DFT results

| formula | method | remark | barrier height from the separately adsorbed reactants [eV] |
|---|---|---|---|
| the reaction Mo(N(CH3)2)2* + O* → Mo(CH3NCH2)(N(CH3)2)* + OH* on Mo(321) | r2SCAN+rVV10//rev-vdW-DF2 | the same calculation in rev-vdW-DF2 missed its lab check | 1.21 |